Computed values

According to DFT-PBEsol, GeLaMn2Si (I4mm) has a bulk modulus of 115 GPa.
At the DFT-PBEsol level, the neutral Ti vacancy (V_Ti) (site 3 of 3) in Ni2P3Ti4 (Amm2) (36-atom simulation cell, with respect to the elemental phases) shows a formation energy of 3.04 eV.
According to DFT-PBEsol, Ni on the Fe site (Ni_Fe) in FeZn6 (Fm-3m) (1 out of 4) has a density of states within about 0.4 eV of the Fermi level of 0.392 states/eV per atom, a spin polarisation near the Fermi level of -7.10 %, a net spin moment of the cell of 3.891 μB and a largest spin moment on one atom of 1.362 μB.
According to HSE12s, Hf on the Zr site (Hf_Zr) in AlC2Ta2Zr (P63/mmc) (1 out of 8) has a density of states within about 0.4 eV of the Fermi level of 0.243 states/eV per atom.
At the DFT-PBEsol level, a neutral Au-on-Y antisite (Au_Y) in Al3AuSi2Y3 (P31m) (periodic cell with 54 atoms) shows a density of states within about 0.4 eV of the Fermi level of 0.452 states/eV per atom.
According to DFT (r2SCAN), CClLaN2 (P21/m) has a mean distance from Cl to its 14 nearest neighbours of 3.236 Å.
According to PET-OMat-S (machine-learned potential), In8Sn3(1 1 0) (C2/m) (4.3 Å thick film) has a surface energy of 0.40 J/m².
According to r2SCAN+rVV10, Li on the Sc site (Li_Sc) in thortveitite (scandium disilicate) (1 out of 8) has a net spin moment of the cell of 2 μB and a largest spin moment on one atom of 0.535 μB.
According to hybrid DFT (HSE06), the neutral Sn vacancy (V_Sn) (site 2 of 2) in ordered Si0.5Ge0.1Sn0.4 (I-4m2) (30-atom simulation cell, with respect to the elemental phases) (remark: doubtful: it includes the strain energy of another functional's geometry) has a formation energy of 2.60 eV.
According to DFT-PBEsol, Al3PdSc3Si2 (P-62m) has a density of states within about 0.2 eV of the Fermi level of 0.414 states/eV per atom, a shear modulus (Hill average) of 75.17 GPa, a Young's modulus (Hill average) of 185.1 GPa, an elastic constant C11 of 195.4 GPa, an elastic constant C12 of 69.90 GPa and an elastic constant C13 of 75.43 GPa.
According to DFT (LDA), AuMg3Pd(0 1 0) (Cmcm) (7.9 Å thick film) (remark: doubtful) has a density of states within about 0.2 eV of the Fermi level of 0.293 states/eV per atom.
At the SCAN level, the (11-20) surface of MgO (P63mc) (6.5 Å film) shows a calculated band gap of 3.54 eV. Experimentally, bulk MgO (Fm-3m) has a band gap of 7.7 eV (approximate).